DFT results

Crystal & Symmetry & Case & Method & Remark & Result \\
\hline
ordered In$_{0.5}$Ga$_{0.5}$P$_{0.5}$As$_{0.5}$ & R3m, #160 & - & DFT-PBEsol & - & calculated gap between filled and empty levels 0.185 eV \\
ordered Pb$_2$SnS$_2$Te$_{0.5}$Se$_{0.5}$ & C2, #5 & - & LAK & - & calculated band gap 1.07 eV \\
ordered Ba$_{0.5}$Sr$_{0.5}$Si$_2$ (100) surface & I$\bar{4}$m2, #119 & 4.5 Å film & DFT-PBEsol & - & density of states within about 0.2 eV of the Fermi level 0.595 states/eV per atom \\
cristobalite-like BAsO$_4$ (100) surface & - & 6.9 Å film & DFT-PBE & - & calculated band gap 3.33 eV \\
AuNiSn (001) surface & I4/mmm, #139 & 18.8 Å film & DFT (LDA) & - & density of states within about 0.2 eV of the Fermi level 0.715 states/eV per atom \\
NaAs & P212121 & (100) surface, 5.9 Å film & DFT-PBEsol & - & ionization potential 3.67 eV \\
Ge5Si & Cm & neutral Si-on-Ge antisite (site 3 of 5), under +1.5% of biaxial strain in the (11-20) plane ({110} on the underlying cubic axes), 24-atom cell, Ge-rich & revTPSS & doubtful: it includes the strain energy of another functional's geometry & defect formation energy -0.09 eV \\
ordered TaW$_{0.5}$Mo$_{0.5}$C$_2$ & Amm2, #38 & neutral Ta vacancy (site 1 of 2), 24-atom cell, from the pure elements & DFT (r2SCAN) & - & defect formation energy 4.84 eV \\